{"formula": "BiSbSe2Br2", "sg": "#11", "xc": "PBE+D3(BJ)", "mean Br-site bond distance (CN = 2) [Å]": 3.023}